| Compound | Theory | Remark | Migration barrier of the pair of substitutional Si and a vacancy on Ru sites [eV] |
|---|---|---|---|
| Si diffusion in the Ru bulk | DFT (r2SCAN) | this method missed its lab check | 1.79 |